| formula | functional | remark | result |
|---|---|---|---|
| a-GeSbTeSe (atomic ratio Ge:Sb:Te:Se = 21:10:9:60) | r²SCAN+rVV10 | a learned potential made the glass | volumetric mass density 4.566 g/cm3; E-modulus 15.2 GPa; average number of nearest neighbors per atom 2.54; mean bond distance 2.471 Å; per-atom formation energy -0.161 eV per atom |
| a-SbTeSe (atomic ratio Sb:Te:Se = 56:31:13) | r²SCAN+rVV10 | a learned potential made the glass | volumetric mass density 5.878 g/cm3; E-modulus 23.9 GPa; average number of nearest neighbors per atom 2.78; mean bond distance 2.857 Å; per-atom formation energy -0.00305 eV per atom |
| a-Ti–Si–Zr–Ge–O (9.3 at.% Ti, 8.3 at.% Si, 8.3 at.% Zr, 7.3 at.% Ge and 66.7 at.% O) | r2SCAN meta-GGA | a learned potential made the glass | ε<sub>s</sub> 11.6 |
| a-SiTeSe (atomic ratio Si:Te:Se = 34:29:37) | r2SCAN meta-GGA | a learned potential made the glass | ε<sub>s</sub> 7.82 |
| amorphous Hf88Mg7Nb5 oxide | r2SCAN meta-GGA | a learned potential made the glass | ε<sub>s</sub> 19.0 |
| a-InGeTe (atomic ratio In:Ge:Te = 12:17:71) | r2SCAN meta-GGA | a learned potential made the glass | ε<sub>s</sub> 32.5 |
| amorphous Hf67Si14Ba13Al6 oxide | r²SCAN+rVV10 | a learned potential made the glass | volumetric mass density 7.403 g/cm3; E-modulus 109 GPa; average cation coordination number 6.00; mean bond distance 2.166 Å; per-atom formation energy -3.56 eV per atom |
| amorphous As42Ge21Se37 | r²SCAN with HSE06's shift | a learned potential made the glass; this method failed a lab check: Tauc gap, between like materials | theoretical Tauc optical gap 1.13 eV |
| amorphous Si80Li20 oxide | r2SCAN meta-GGA | a learned potential made the glass | ε<sub>s</sub> 4.82 |
| a-In–Mg–W–O (28.2 at.% In, 10.6 at.% Mg, 2 at.% W and 59.1 at.% O) | r2SCAN meta-GGA | a learned potential made the glass | ε<sub>s</sub> 16.7 |
| a-Ta–Si–Ti–O (19 at.% Ta, 7.2 at.% Si, 3.9 at.% Ti and 69.8 at.% O) | r²SCAN+rVV10 | a learned potential made the glass | volumetric mass density 5.884 g/cm3; E-modulus 83.7 GPa; average cation coordination number 5.17; mean bond distance 1.881 Å; per-atom formation energy -3.03 eV per atom |
| amorphous Ge27Sb22Se51 | r²SCAN+rVV10 | a learned potential made the glass | volumetric mass density 5.014 g/cm3; E-modulus 23.9 GPa; average number of nearest neighbors per atom 2.81; mean bond distance 2.554 Å; per-atom formation energy -0.128 eV per atom |
| a-Si–Al–O (25.5 at.% Si, 9.4 at.% Al and 65.1 at.% O) | r2SCAN meta-GGA | a learned potential made the glass | ε<sub>s</sub> 4.65 |
| a-GeTeSe (atomic ratio Ge:Te:Se = 19:44:37) | r2SCAN meta-GGA | a learned potential made the glass | ε<sub>s</sub> 15.9 |
| amorphous Hf65Ba35 oxynitride with 31% N | r²SCAN+rVV10 | a learned potential made the glass | volumetric mass density 7.739 g/cm3; E-modulus 81.2 GPa; average cation coordination number 5.85; mean bond distance 2.370 Å; per-atom formation energy -2.90 eV per atom |
| a-GeSiTeSe (atomic ratio Ge:Si:Te:Se = 27:42:5:26) | r²SCAN+rVV10 | a learned potential made the glass | volumetric mass density 3.935 g/cm3; E-modulus 58.1 GPa; average number of nearest neighbors per atom 3.39; mean bond distance 2.404 Å; per-atom formation energy -0.0107 eV per atom |
| a-GeAsS (atomic ratio Ge:As:S = 22:41:37) | r²SCAN with HSE06's shift | a learned potential made the glass | refractive index (1550 nm) 2.946 |
| a-GaGeAsTe (atomic ratio Ga:Ge:As:Te = 5:6:27:62) | r²SCAN+D3 | a learned potential made the glass | ΔE<sub>form</sub> 0.0557 eV per atom |
| a-Zn–In–Ga–O (38.1 at.% Zn, 7.1 at.% In, 2.4 at.% Ga and 52.4 at.% O) | r²SCAN+rVV10 | a learned potential made the glass | volumetric mass density 5.740 g/cm3; E-modulus 89.2 GPa; average cation coordination number 4.28; mean bond distance 2.005 Å; per-atom formation energy -1.59 eV per atom |
| amorphous Hf43Al37Ti20 oxide | r²SCAN+rVV10 | a learned potential made the glass | volumetric mass density 6.358 g/cm3; E-modulus 145 GPa; average cation coordination number 5.56; mean bond distance 1.978 Å; per-atom formation energy -3.45 eV per atom |
| amorphous Si49Te51 | r²SCAN with HSE06's shift | a learned potential made the glass | refractive index (1550 nm) 3.160 |
| amorphous Ge11Ga6Te66Se17 | r²SCAN+rVV10 | a learned potential made the glass | volumetric mass density 5.300 g/cm3; E-modulus 20.2 GPa; average number of nearest neighbors per atom 2.49; mean bond distance 2.652 Å; per-atom formation energy -0.0313 eV per atom |
| a-Ti–La–O (22.4 at.% Ti, 13.1 at.% La and 64.5 at.% O) | r²SCAN with HSE06's shift | a learned potential made the glass | theoretical Tauc optical gap 4.30 eV; refractive index (633 nm) 2.221 |
| a-La–Zr–Al–O (28.9 at.% La, 7.3 at.% Zr, 2.3 at.% Al and 61.5 at.% O) | r²SCAN+rVV10 | a learned potential made the glass | volumetric mass density 6.014 g/cm3; E-modulus 87.3 GPa; average cation coordination number 6.42; mean bond distance 2.382 Å; per-atom formation energy -3.68 eV per atom |